Calculated properties

Crystal; Space group; System; Functional; Result
hexagonal yttrium dialuminide; P6/mmm; (0001) biaxial strain, ε = -1%; PBEsol; "density of electronic states g(E) within roughly 0.2 eV on either side of the Fermi level 0.408 states/eV per atom; mean Fermi velocity ⟨vF⟩ 5.847 10⁵ m/s; average in-plane stress (tensile positive) -1.677 GPa"
orthorhombic MnCoPtNi; Pmmm; (001) biaxial strain, ε = -1.5%; HSE06; "density of electronic states g(E) within roughly 0.2 eV on either side of the Fermi level 0.254 states/eV per atom; spin polarization ratio near the Fermi energy -38.62 %; largest on-site spin moment 4.207 μ_B; E(ε) − E(0) 3.140 meV/atom; average in-plane stress (tensile positive) -2.292 GPa"
orthorhombic V₃Mn; Cmmm; -; AM05; "density of electronic states g(E) within roughly 0.2 eV on either side of the Fermi level 0.940 states/eV per atom; mean Fermi velocity ⟨vF⟩ 3.801 10⁵ m/s"
hexagonal TaNi₃; P6₃/mmc; -; r2SCAN; density of electronic states g(E) within roughly 0.2 eV on either side of the Fermi level 0.489 states/eV per atom